Formula, Symmetry, Case, Method, Electronic DOS in a window of about ±0.2 eV centered on the Fermi energy [states/eV per atom]
trigonal Ga3ZnY2 (11-20) surface, "P3m1, no. 156", d_slab = 8.7 Å, PBEsol, 0.597
La5PAs4, Immm, "(010) surface, 9.1 Å film", PBEsol, 0.050